Computed values

Th2Re2Si2C in C2/m by DFT-r2SCAN -> interband ε2 (3 eV) 18, interband ε2 (5 eV) 11
francium lithium scandium fluoride Fr2LiScF6 in #225 by DFT-r2SCAN -> volume 17.1 Å³ per atom
Li2Mn(CO3)(SO4) in P21/m by r²SCAN+U -> volume 11.8 Å³ per atom
YSc2RhGa3Ge2 in #38 by DFT-r2SCAN -> states at the Fermi level 0.25 per eV per atom